DFT results

ωB97M-V//ωB97X-D3(BJ) gives gaseous Rh(CO)(NO) (name: carbonyl(nitrosyl)rhodium) (remark: not checked against measurements; the double hybrid and the other functionals disagree; spin-contaminated) an EA_adiab of 1.16 eV. B2GP-PLYP-D3(BJ)//ωB97X-D3(BJ) gives gaseous Nb(OMe)3 (name: trimethoxoniobium) (remark: not checked against measurements; spin-contaminated) an EA_adiab of -0.16 eV and a first VDE of the corresponding monoanion of 0.24 eV. r2SCAN-D4//ωB97X-D3(BJ) predicts that gaseous SiH3(StBu) (name: (tert-butanethiolato)silane) (remark: not checked against measurements; the ion is at best metastable) has an EA_adiab of -0.38 eV and a first VDE of the corresponding monoanion of 1.17 eV. ωB97M-V//ωB97X-D3(BJ) predicts that gaseous CF3CFC(O)CF(CF3)2 (remark: not checked against measurements) has an EA_adiab of 3.37 eV. PBE0-D3(BJ)//ωB97X-D3(BJ) predicts that gaseous Ni(EtCp) (name: (ethylcyclopentadienyl)nickel) (remark: not checked against measurements; a ground state's spin is unsure) has an EA_adiab of 0.73 eV and a first VDE of the corresponding monoanion of 0.94 eV. CCSD(T)//ωB97X-D3(BJ) gives gaseous MoSF (name: fluorosulfidomolybdenum) (remark: not checked against measurements; a ground state's spin is unsure) an EA_adiab of 1.61 eV and a first VDE of the corresponding monoanion of 1.83 eV. ωB97M-V//ωB97X-D3(BJ) gives gaseous AsH(OSiMe3) (name: hydrido(trimethylsiloxo)arsenic) (remark: not checked against measurements) an EA_adiab of 1.15 eV. r2SCAN-D4//ωB97X-D3(BJ) predicts that gaseous TeF6 (name: tellurium hexafluoride) (remark: this method's mean absolute error is over its lab check's limit) has an EA_adiab of 3.26 eV. r2SCAN-D4//ωB97X-D3(BJ) gives gaseous AsBr2 (name: arsenic dibromide) (remark: not checked against measurements; a ground state's spin is unsure) an EA_adiab of 1.74 eV and a first VDE of the corresponding monoanion of 1.83 eV. r2SCAN-D4//ωB97X-D3(BJ) gives gaseous SnMe3(OiPr) (name: isopropoxotrimethyltin) (remark: not checked against measurements; the ion is at best metastable) an EA_adiab of -0.12 eV and a first VDE of the corresponding monoanion of 1.37 eV. ωB97M-V//ωB97X-D3(BJ) gives gaseous TaCl4(NCMe) (name: (acetonitrile)tetrachlorotantalum) (remark: not checked against measurements) an EA_adiab of 1.64 eV. ωB97M-V//ωB97X-D3(BJ) gives gaseous ZrClI (name: chloroiodozirconium) (remark: not checked against measurements; a ground state's spin is unsure) an EA_adiab of 1.66 eV. CCSD(T)//ωB97X-D3(BJ) gives gaseous OiPr (name: isopropoxyl radical) an EA_adiab of 1.83 eV. ωB97M-V//ωB97X-D3(BJ) gives gaseous Si2H6 (name: disilane) (remark: not checked against measurements; the ion is at best metastable) an EA_adiab of -0.55 eV and a first VDE of the corresponding monoanion of 0.62 eV. ωB97M-V//ωB97X-D3(BJ) predicts that gaseous SnCl(NEtMe) (name: chloro(ethylmethylamido)tin) (remark: not checked against measurements) has an EA_adiab of 0.89 eV. ωB97M-V//ωB97X-D3(BJ) gives gaseous Ga(CH2tBu)Cl (name: chloro(neopentyl)gallium) (remark: not checked against measurements) an EA_adiab of 1.93 eV. ωB97M-V//ωB97X-D3(BJ) gives gaseous AlH2(iBu) (name: dihydrido(isobutyl)aluminium) (remark: not checked against measurements) an EA_adiab of 0.12 eV and a first VDE of the corresponding monoanion of 0.78 eV. r2SCAN-D4//ωB97X-D3(BJ) gives gaseous AcOEt (name: ethyl acetate) (remark: not checked against measurements; the ion is at best metastable) an adiabatic electron affinity (optimised anion fragmented but still loosely held together) of -0.13 eV. r2SCAN-D4//ωB97X-D3(BJ) gives gaseous AlMe2(O2CH) (name: (formato)dimethylaluminium) (remark: not checked against measurements; the ion is at best metastable) an EA_adiab of -0.03 eV and a first VDE of the corresponding monoanion of 1.35 eV. PBE0-D3(BJ)//ωB97X-D3(BJ) predicts that gaseous AuI2 (name: gold diiodide) (remark: not checked against measurements; includes a large, rough spin-orbit shift) has an EA_adiab of 3.88 eV. r2SCAN-D4//ωB97X-D3(BJ) gives gaseous Ru(allyl) (name: (allyl)ruthenium) (remark: not checked against measurements; a ground state's spin is unsure; lacks the spin-orbit correction) an EA_adiab of 0.50 eV. ωB97M-V//ωB97X-D3(BJ) predicts that gaseous Ni(C2H4)(CO)3 (name: tricarbonyl(ethylene)nickel) (remark: not checked against measurements) has an adiabatic electron affinity (optimised anion fragmented but still loosely held together) of 0.36 eV and a VDE (fragmented anion, loosely held together) of 1.10 eV. B2GP-PLYP-D3(BJ)//ωB97X-D3(BJ) predicts that gaseous Mo(NH2)4 (name: tetraamidomolybdenum) (remark: not checked against measurements; a ground state's spin is unsure) has an EA_adiab of 0.02 eV and a first VDE of the corresponding monoanion of 0.67 eV. ωB97M-V//ωB97X-D3(BJ) predicts that gaseous Al(GeH3)Cl (name: chloro(germyl)aluminium) (remark: not checked against measurements) has an EA_adiab of 2.09 eV. B2GP-PLYP-D3(BJ)//ωB97X-D3(BJ) predicts that gaseous AuCl(PMe3) (name: chloro(trimethylphosphine)gold) (remark: not checked against measurements; the ion is at best metastable; a dipole-bound anion wouldn't show in this basis) has an adiabatic electron affinity (optimised anion fragmented but still loosely held together) of -0.75 eV. ωB97M-V//ωB97X-D3(BJ) predicts that gaseous Zr(SiMe3)Cl2 (name: dichloro(trimethylsilyl)zirconium) (remark: not checked against measurements) has an EA_adiab of 1.60 eV. ωB97M-V//ωB97X-D3(BJ) gives gaseous Te(vinyl)2 (name: divinyltellurium) (remark: not checked against measurements; the ion is at best metastable) an EA_adiab of -0.34 eV and a first VDE of the corresponding monoanion of 1.06 eV. CCSD(T)//ωB97X-D3(BJ) predicts that gaseous TeHF (name: fluorohydridotellurium) has an EA_adiab of 1.10 eV. ωB97M-V//ωB97X-D3(BJ) gives gaseous Te(OSiMe3) (name: (trimethylsiloxo)tellurium) (remark: not checked against measurements) an EA_adiab of 2.00 eV. r2SCAN-D4//ωB97X-D3(BJ) predicts that gaseous TeCl4 (name: tellurium tetrachloride) (remark: this method's mean absolute error is over its lab check's limit) has an EA_adiab of 3.46 eV. B2GP-PLYP-D3(BJ)//ωB97X-D3(BJ) predicts that gaseous TeMe2 (name: dimethyltellurium) (remark: not checked against measurements; the ion is at best metastable) has an EA_adiab of -0.49 eV and a first VDE of the corresponding monoanion of 0.30 eV. ωB97M-V//ωB97X-D3(BJ) gives gaseous GaMe2(nBu) (name: butyldimethylgallium) (remark: not checked against measurements; the ion is at best metastable) an EA_adiab of -0.13 eV and a first VDE of the corresponding monoanion of 0.65 eV.